First-principles data

r2SCAN+rVV10//rev-vdW-DF2 gives N(CH3)2 adsorbed on Al/Rh-terminated RhAl(110) precovered with 11.9 Al per nm² (1.01 nm² cell) (remark: the same calculation in rev-vdW-DF2 missed its lab check on clean surfaces) a formation energy taking CH$_4$(g), NH$_3$(g) and H$_2$(g) as reference states of 0.44 eV and a ΔΔE_ads vs. clean surface (positive = weaker binding) of -1.05 eV. r2SCAN-D4//rev-vdW-DF2 predicts that the sublimation Ga2(C4H11OSi)2(CH2SiMe3)4(s) → Ga2(C4H11OSi)2(CH2SiMe3)4(g) (C4H11OSi has SMILES C[Si](C)(C)C[O-], CH2SiMe3 has SMILES C[Si](C)(C)[CH2-]) (molecular crystal, SG P$\bar{1}$, 2 f.u./primitive cell) (remark: the same calculation in rev-vdW-DF2 missed its lab check on differences between like compounds) has a static sublimation energy without vibrational contributions of 146.0 kJ/mol, an enthalpy of sublimation at 298 K of 142.4 kJ/mol and a D4 dispersion correction to the static sublimation energy of 113.5 kJ/mol. r2SCAN+rVV10 on rescaled rev-vdW-DF2 geometries predicts that phosphorus ingress at the (110) face of niobium (1.6 P·nm⁻², most stable surface site → most stable 2.15–4.3 Å subsurface site) (remark: not checked against measurements) has a ZPE-uncorrected overall barrier of 3.51 eV. HSE06 gives substitutional Zr on the Al site paired with H in an interstitial position in alpha-Al$_2$O$_3$ (charge -2, spin 1, about C3 symmetry, nucleus: Al with 6 O at 1.81 to 1.99 Å, 3.64 Å from the atom with the most spin, mean of 3 alike) an aluminum-27 nuclear quadrupole coupling eQV_zz/h of -4.91 MHz, an EFG asymmetry parameter η of 0.52, a Voronoi atomic spin population ρ of 0.003 electrons, a site-projected net spin of s character (PAW sphere) of 0.002 electrons and a p-projected spin magnetization within the atom's PAW sphere of 0.001 electrons. rev-vdW-DF2 gives the surface reaction SiH$_3$N(CH$_3$)$_2$* → SiH$_2$N(CH$_3$)$_2$* + H* over CoSi(100) (Co/Si termination) at an iPr-dad coverage of 0.6 per nm² (1.56 nm² cell, iPr-dad: 1,4-diisopropyl-1,4-diazabutadiene) (remark: this method missed its lab check on clean surfaces' barriers; it may split as it lands) an activation energy (E$_a$) relative to the adsorbed reactant state of 0.08 eV. r2SCAN gives an O vacancy with added 2 H near the interface of amorphous La2O3 on amorphous HfO2 (0.5 Å into the amorphous HfO2 from interface 1) (remark: one site in one model; includes a wider rearrangement of the stack; the same calculation in HSE06 missed its lab check) a trap energy E$_T$ − E$_V$ for the +2/0 transition, with respect to the a-La$_2$O$_3$ valence band of 2.34 eV. r2SCAN predicts that an H atom (neighbours Zn at 1.67 Å (which has 3 O), Ga at 1.92 Å (4 O), Zn at 2.11 Å (4 O); nearest O at 2.25 and 2.41 Å) at interstitial H (charge -1; as H on metal; nearest metals Zn at 1.7 Å, Ga at 1.9 Å, Zn at 2.1 Å, Ga at 2.4 Å and Zn at 2.9 Å) in amorphous In-Ga-Zn oxide (In:Ga:Zn = 1:3:6) (remark: such values missed their lab check, which had only other elements; a learned potential made the glass; usually not the lowest form at this charge) has a ²H quadrupole coupling constant C_Q of 0.058 MHz and an EFG asymmetry parameter η of 0.27. r2SCAN+rVV10 gives a Si atom (bonded to H and 3 Cl, and to Ta of the surface) of intact adsorbed SiHCl3 on clean c-TaN(100) with a distorted structure (at a coverage of 0.65/nm²) (remark: the thin slab distorts; the surface is metastable, as it has a lower form; partly dissociated, with a bond stretched by over 18%; at best metastable, as a reacted form is lower) a r(Si-H) of 1.49 angstrom, a distance from Si to its nearest bonded Cl neighbour of 2.39 angstrom, a d$_{max}$(Si–Cl) of 2.45 angstrom, a length of the Si-Ta bond to the substrate of 2.72 angstrom and a height along the surface normal, measured from the adsorbate-free slab's topmost heavy atom of 1.9 angstrom. a collision-limit estimate on r2SCAN-D4//PBE0-D3(BJ) gives the gas-phase reaction La(Me-amd)3 → La(Me-amd)2 + Me-amd (Me-amd: N,N'-dimethylacetamidinato) (remark: not checked against measurements) a log10 of the upper-bound first-order rate constant (s⁻¹) in the high-pressure limit at 200 °C of -26.7, a log10 of the upper-bound first-order rate constant (s⁻¹) in the high-pressure limit at 300 °C of -18.5 and a log10 of the upper-bound first-order rate constant (s⁻¹) in the high-pressure limit at 400 °C of -12.8. HSE06 on r2SCAN geometries predicts that an O atom (bonded to 2 In and 2 Ga; 3.91 Å from the defect) at an O vacancy (charge +2; the missing O was bonded to 1 In and 2 Ga; nearest metals Ga at 2.1 Å, Ga at 2.3 Å, In at 2.4 Å, Ga at 3.1 Å and Ga at 3.2 Å) in amorphous ternary oxide containing indium and gallium in a mole ratio of 1 to 5 (remark: such values missed their lab check; a learned potential made the glass; includes a lasting rearrangement of the glass) has a ¹⁷O NMR quadrupolar coupling parameter C_Q of 2.55 MHz. optB88-vdW//rev-vdW-DF2 predicts that the reaction Cu(P(CH3)3)(Cp)* → Cu(Cp)* + P(CH3)3* on Cu(111) (remark: this method puts whole depositions too far uphill) has a reaction energy for separately adsorbed reactants and products of -0.25 eV. rev-vdW-DF2 predicts that the reaction Ir(MeCp)(cod)* → Ir(cyclo[CCH2CH2CHCHCH2CH2CH])(MeCp)* + H* on Ir(111) precovered with 3.7 N per nm² (1.61 nm² cell, cod: 1,5-cyclooctadiene) (remark: this method missed its lab check on clean surfaces' barriers; the clean surface's cell may differ in width; the clean surface's value is doubtful) has an E$_{TS}$(covered) − E$_{TS}$(clean), both relative to the gas phase of 0.30 eV.